According to rev-vdW-DF2, an ordered monolayer of the carboxylic acid C5H10O2 (R-COOH → RCOO* + ½ H2, R = butyl) on bare Ti(0001) substrate (remark: not checked against measurements; r2SCAN+rVV10's magnetism here may be an artefact; a small difference, which magnifies errors; at one density or more, a carboxylate has bent over, and binds through its carbon too; at one density or more, without spin, though the layer may be magnetic) has a ΔE_rxn per additional molecule for a coverage change from 3.85 to 4.49 nm⁻² (exothermic if negative) of -4.9 eV and a ΔE_rxn per additional molecule for a coverage change from 4.49 to 5.39 nm⁻² (exothermic if negative) of -2.9 eV. At the optB88-vdW on rev-vdW-DF2 geometries level, an ordered monolayer of the alkyne C8H6 (R-C≡CH → RCC* + ½ H2, R = phenyl) on bare Al(111) substrate (remark: not checked against measurements; a thicker slab binds a little more weakly; a small difference, which magnifies errors) shows a ΔE_rxn per additional molecule for a coverage change from 3.63 to 4.15 nm⁻² (exothermic if negative) of -2.2 eV and a ΔE_rxn per additional molecule for a coverage change from 4.15 to 4.84 nm⁻² (exothermic if negative) of -0.7 eV. According to rev-vdW-DF2, an ordered monolayer of the thiol C6H6S (R-SH → RS* + H*, R = phenyl, H* on a surface anion) on bare monoclinic ZrO2(001) (remark: not checked against measurements; the surface may rebuild to a lower form; a small difference, which magnifies errors) has a ΔE_rxn per additional molecule for a coverage change from 2.48 to 3.73 nm⁻² (exothermic if negative) of -1.2 eV. According to rev-vdW-DF2, an ordered monolayer of the carboxylic acid C13H23F3O2 (R-COOH → RCOO* + H*, R = 12,12,12-trifluorododecyl, H* on a surface anion) on bare anatase TiO2(101) slab (remark: not checked against measurements; a small difference, which magnifies errors; at one density or more, protons moved, so the layer isn't quite the equation's product) has a ΔE_rxn per additional molecule for a coverage change from 3.45 to 3.88 nm⁻² (exothermic if negative) of -2.0 eV. At the BEEF-vdW on rev-vdW-DF2 geometries level, an ordered monolayer of the carboxylic acid C7H5F9O2 (R-COOH → RCOO* + ½ H2, R = 1H,1H,2H,2H-perfluorohexyl) on bare TiN(100) (remark: not checked against measurements; a small difference, which magnifies errors) shows a ΔE_rxn per additional molecule for a coverage change from 2.80 to 3.20 nm⁻² (exothermic if negative) of -2.2 eV and a ΔE_rxn per additional molecule for a coverage change from 3.20 to 3.74 nm⁻² (exothermic if negative) of -2.8 eV. At the BEEF-vdW on rev-vdW-DF2 geometries level, an ordered monolayer of the carboxylic acid C3H6O2 (R-COOH → RCOO* + H*, R = ethyl, H* on a surface anion) on clean rutile SnO2 (110) surface (remark: not checked against measurements; sensitive to the slab's thickness; a small difference, which magnifies errors) shows a ΔE_rxn per additional molecule for a coverage change from 2.33 to 3.11 nm⁻² (exothermic if negative) of -1.5 eV. At the BEEF-vdW on rev-vdW-DF2 geometries level, an ordered monolayer of the phosphonic acid C4H11O3P (R-PO(OH)2 → RPO3H* + H*, R = butyl, H* on a surface anion) on bare tetragonal SrTiO3(001), SrO-ended (remark: not checked against measurements; a small difference, which magnifies errors; at one density or more, protons moved, so the layer isn't quite the equation's product; at one density or more, includes a rearrangement of the surface) shows a ΔE_rxn per additional molecule for a coverage change from 2.20 to 3.30 nm⁻² (exothermic if negative) of -1.1 eV. According to BEEF-vdW on rev-vdW-DF2 geometries, an ordered monolayer of the amine C8H19N (R-NH2 → RNH2*, R = octyl) on bare Nb(110) (remark: not checked against measurements; a small difference, which magnifies errors) has a ΔE_rxn per additional molecule for a coverage change from 3.72 to 4.34 nm⁻² (exothermic if negative) of -1.7 eV and a ΔE_rxn per additional molecule for a coverage change from 4.34 to 5.21 nm⁻² (exothermic if negative) of 0.1 eV.